Simulation summary

crystal & symmetry & case & theory & result \\
\hline
C14 TiCr2 & P63/mmc & (10-10) surface, 8.4 Å film & DFT-r2SCAN & electronic density of states near the Fermi level (within about 0.2 eV) 1.113 states/eV per atom \\
Fe$_3$PtPdNi$_3$ & No. 99 & - & DFT-PBEsol & electronic density of states near the Fermi level (within about 0.4 eV) 1.004 states/eV per atom; spin polarization near the Fermi level -42.81 %; largest atomic spin magnetic moment 2.930 μB \\
LiFeAs2O7 & C2 & Bi substituting for As, 1 in 6 & PBEsol+DMFT & largest lasting magnetic moment of any d shell in the paramagnetic regime 4.680 μB; maximum instantaneous local moment of a d shell 4.711 μB \\
InGa2Te3 & Cm & - & PET-OMat-S+D3(BJ) (machine-learned potential) & ΔH$_f$ -0.3 eV atom⁻¹ \\
MgRuRhSi & No. 216 & - & BEEF-vdW & electronic density of states near the Fermi level (within about 0.2 eV) 0.292 states/eV per atom; Fermi-surface average of v$_F$ 7.752 10⁵ m/s \\
TiCo$_4$Ge$_6$ & - & thin (100)-oriented layer, ~9 Å thick, indexed on the ordered crystal's axes, outermost Co replaced by Ir & DFT-PBEsol & average nearest-neighbor distance ⟨d$_{NN}$⟩ 2.341 Å; vertical height h between the lowest and highest atoms 8.535 Å; first-neighbor distance from a substitutional site to the film's host atoms 2.347 Å \\
AgCuAl$_2$Se$_4$(100) slab & No. 121 & slab thickness = 8.4 Å & DFT-PBEsol & IP 5.5 eV \\
FeNbF$_6$ & No. 225 & neutral Nb vacancy defect, cell size N$_{atoms}$ = 32 & DFT-r2SCAN & M$_{tot}$ per cell 17 μB; largest atomic spin magnetic moment 3.802 μB \\